Calculations on the (0001) surface of PdCu3Ga3 (space group P63/m) (10.4 Å film) with OFR2 (remark: doubtful: it includes the strain energy of another functional's geometry) yield an E$_{surf}$ of 1.11 J/m².
With HSE06, we obtain for HgP$_2$(001) (space group P4$_3$2$_1$2) (14.7 Å film) an E$_{surf}$ of 0.35 J/m².
Calculations on Al$_6$AsSb$_5$(100) (space group C2) (19.3 Å film) with HSE06 yield an E$_{surf}$ of 0.62 J/m².
Calculations on RhPdBi$_4$(101) (space group P4/mmm) (11.6 Å film) with LDA (remark: doubtful: it includes the strain energy of another functional's geometry) yield an E$_{surf}$ of 0.81 J/m².
Calculations on Na$_4$LiI$_5$(001) (space group Immm) (11.2 Å film) with PET-MAD-S 1.6 (machine-learned potential) yield an E$_{surf}$ of 0.25 J/m².
With PBEsol, we obtain for the (100) surface of magnesium telluride (MgTe) (space group P4$_2$/mnm) (7.8 Å film) an E$_{surf}$ of 0.07 J/m².
Calculations on the (010) surface of YSc5S6 (space group C2/m) (16.5 Å film) with HISS+SOC (remark: doubtful: it includes the strain energy of another functional's geometry) yield an E$_{surf}$ of 1.02 J/m².
Calculations on AlBiS$_2$(11$\bar{2}$0) (space group R$\bar{3}$m) (7.0 Å film) with HSE06 (remark: doubtful: it includes the strain energy of another functional's geometry) yield an E$_{surf}$ of 0.29 J/m².